Computed values

Calculations on stannite CdCu2GeS4 with DFT-HSE06 (remark: doubtful: it includes the strain energy of another functional's geometry) yield a ΔHf of -0.52 eV/atom.

Calculations on Fe3VTa2 in P63/mmc with PET-OMat-S (machine-learned potential) yield a ΔHf of -0.23 eV/atom.

Calculations on Mg2Pd6B in Fm-3m with optB86b-vdW (remark: doubtful: it includes the strain energy of another functional's geometry) yield a ΔHf of -0.59 eV/atom.

With MACE-MPA-0 (machine-learned potential), we obtain for Al5ZnSc6 in Cmmm a ΔHf of -0.44 eV/atom.

Calculations on SnRh3 in P63/mmc with DFT-PBEsol yield a ΔHf of -0.27 eV/atom.

With DFT-PBEsol, we obtain for Al6AuLa in P4/mmm a ΔHf of -0.38 eV/atom.

Calculations on GaZnAg2Sc4 in R-3m with DFT-r2SCAN yield a ΔHf of -0.43 eV/atom.

Calculations on AlCu3La2 in P63/mmc with DFT-HSE06 (remark: doubtful: it includes the strain energy of another functional's geometry) yield a ΔHf of -0.28 eV/atom.

With DFT-PBEsol, we obtain for BaSrGeS4 in P21/m a ΔHf of -1.50 eV/atom.

With r²SCAN+D3(BJ)-ATM, we obtain for CdSrBaAs2 in Cmc21 a ΔHf of -1.19 eV/atom.

With DFT-r2SCAN, we obtain for Zn4Pd5Pt4 in I4/m a ΔHf of -0.41 eV/atom.

With DFT (LDA), we obtain for Mo3WS3Te5 in Pm (remark: doubtful: it includes the strain energy of another functional's geometry) a ΔHf of -0.51 eV/atom.

With DFT-PBEsol, we obtain for Pt7Rh2 in P-31m a ΔHf of 0.00 eV/atom.

With PET-OMat-S (machine-learned potential), we obtain for Co4ZrGe6 in I-42m a ΔHf of -0.30 eV/atom.

With DFT-PBEsol, we obtain for In2AsSb in Pmc21 a ΔHf of -0.11 eV/atom.

Calculations on Al2AgPd6 in Fmmm with DFT-PBEsol yield a ΔHf of -0.54 eV/atom.

With vdW-DF3-opt1, we obtain for Sn3SSe5 in P31m a ΔHf of -0.39 eV/atom.

With PET-MAD-S 1.6 (machine-learned potential), we obtain for Mg3Zr2 in R-3m a ΔHf of 0.03 eV/atom.

With rev-vdW-DF2, we obtain for MoTa3 in P21/m (remark: doubtful: it includes the strain energy of another functional's geometry) a ΔHf of -0.10 eV/atom.

With MACE-MPA-0 (machine-learned potential), we obtain for Ru4Co4Ni3Rh in Fmm2 a ΔHf of 0.12 eV/atom.

Calculations on GaPd2La in R-3m with WC (remark: doubtful: it includes the strain energy of another functional's geometry) yield a ΔHf of -0.82 eV/atom.

Calculations on Ga2InRh2La3 in Amm2 with SevenNet-0 (machine-learned potential) yield a ΔHf of -0.71 eV/atom.

With PET-OMAD-S (machine-learned potential), we obtain for NbTi in P4/mmm (remark: doubtful: it relaxed to a cell whose proportions differ from the given one's by over 8%) a ΔHf of 0.07 eV/atom.

With LAK, we obtain for TaGaO4 in Pnc2 (remark: doubtful: it includes the strain energy of another functional's geometry) a ΔHf of -2.78 eV/atom.